DFT results

orthorhombic Mn2AsP (#51) was studied in DFT-r2SCAN, where its energy gain of the FM state over the most stable alternative spin configuration equals 14 meV per magnetic atom. tetragonal MnNi5Sb2 (#129) was studied in DFT-PBE, where its mass density equals 8.80 g/cc, its energy relative to competing phases equals 36 meV per atom, its atomization energy per atom equals 4.28 eV atom⁻¹ and its electronic DOS g(E_F) equals 0.66 per eV per atom. Within DFT-r2SCAN, tetragonal Ba2Co2O5 (#123) is found to have a volume per atom of 14 Å3/atom. Within DFT-r2SCAN, Mn4Ru2PbTe2 (I4/mmm) is found to have a formation energy from the elements of -0.2 eV atom⁻¹. trigonal K6MoPO6F5 (#156) was studied in DFT-r2SCAN, where its computed band gap equals 3.5 eV. polar corundum gallium ferrite was studied in r²SCAN+U, where its formation energy from the elements equals -1.9 eV atom⁻¹. SrMnO3 (Pm-3m) was studied in DFT-r2SCAN, where its mass density equals 5.81 g/cc, its energy relative to competing phases equals 38 meV per atom and its atomization energy per atom equals 5.30 eV atom⁻¹. Within r²SCAN+U, rhombohedral CrVO3 (#161) is found to have a formation energy from the elements of -2.4 eV atom⁻¹. rhombohedral LaBr (lanthanum monobromide) (#166) was studied in DFT-r2SCAN, where its volume per atom equals 38 Å3/atom. Within DFT-r2SCAN, tetragonal Cr2Al (#139) is found to have a mass density of 5.42 g/cc, an atomization energy per atom of 3.67 eV atom⁻¹ and an electronic DOS g(E_F) of 0.09 per eV per atom. Experimentally, it has a density of 5.633 g/cm³ (X-ray). hexagonal Sc2CBr (#194) was studied in DFT-r2SCAN, where its volume per atom equals 17 Å3/atom. Within DFT-r2SCAN, Mn2PtTe (Cmme) is found to have a mass density of 8.05 g/cc, an atomization energy per atom of 4.19 eV atom⁻¹ and an electronic DOS g(E_F) of 0.16 per eV per atom. Within DFT-r2SCAN, tetragonal BaCoO2 (#122) is found to have a largest atomic magnetic moment of 2.33 μ_B, a saturation magnetization of 0.00 T and an energy gain of the FM state over the most stable alternative spin configuration of -29 meV per magnetic atom. cubic MnP (manganese phosphide) (#225) was studied in DFT-r2SCAN, where its mass density equals 4.57 g/cc, its atomization energy per atom equals 3.77 eV atom⁻¹ and its electronic DOS g(E_F) equals 0.336 per eV per atom. When MnP (Pnma) is measured, the density is 5.776 g/cm³ (X-ray). Within DFT-r2SCAN, tetragonal KCoO2 (#129) is found to have a magnetic moment per atom of 0.0 μ_B/atom. orthorhombic BaMn2O3 (#71) was studied in DFT-r2SCAN, where its formation energy from the elements equals -2.2 eV atom⁻¹. Within DFT-r2SCAN, trigonal Ca2Mg3FeAs4 (#156) is found to have a formation energy from the elements of -0.9 eV atom⁻¹. trigonal Mn5Ni2GaSn (#156) was studied in DFT-r2SCAN, where its misfit strain for the best simple symmetry-preserving match to Co(0001) equals 0.0 %. trigonal Lu3Zn2P3O2 (#156) was studied in DFT-HSE06, where its computed band gap equals 1.1 eV. Within DFT-r2SCAN, tetragonal LaMnSiF (#129) is found to have a computed band gap of 0.0 eV. tetragonal Fe2TeO6 (iron tellurate) (#136) was studied in r²SCAN+U, where its misfit strain for the best simple symmetry-preserving match to Ni(001) equals 6.5 %. Within DFT-r2SCAN, Mn5Ir2PtTe2 (P4/nmm) is found to have a magnetic moment per atom of 0.0 μ_B/atom. Within DFT-r2SCAN, tetragonal CaCoN (#131) is found to have a mass density of 4.20 g/cc, an energy relative to competing phases of -21 meV per atom and an atomization energy per atom of 4.58 eV atom⁻¹. tetragonal Ni2B (dinickel boride) (#140) was studied in DFT-r2SCAN, where its magnetic moment per atom equals 0.0 μ_B/atom. cubic AcCrO3 (#221) was studied in r²SCAN+U, where its mass density equals 8.88 g/cc and its energy relative to competing phases equals -164 meV per atom. BaAc2O4 (I-42d) was studied in DFT-PBE, where its computed smallest direct band-gap energy E_g,dir equals 3.68 eV. Within DFT-r2SCAN, Sr2ZnO3 (P42/mcm) is found to have a formation energy from the elements of -2.2 eV atom⁻¹. cubic lanthanum aluminate was studied in DFT-r2SCAN, where its magnetic moment per atom equals 0.0 μ_B/atom. Within r²SCAN+U, tetragonal CsFeF4 (#123) is found to have a magnetic moment per atom of 0.0 μ_B/atom. Within DFT-r2SCAN, CaMgMn2Si2 (P4mm) is found to have a largest atomic magnetic moment of 3.53 μ_B, a saturation magnetization of 0.00 T, a magnitude of the spin polarisation of the Fermi-level density of states of 0.0 % and an energy gain of the FM state over the most stable alternative spin configuration of -199 meV per magnetic atom. rhombohedral Fe3AlO6 (#155) was studied in PBE+U, where its formation energy from the elements equals -2.0 eV atom⁻¹. hexagonal Cr3Fe2Sn3 (#194) was studied in DFT-PBE, where its volume per atom equals 17 Å3/atom.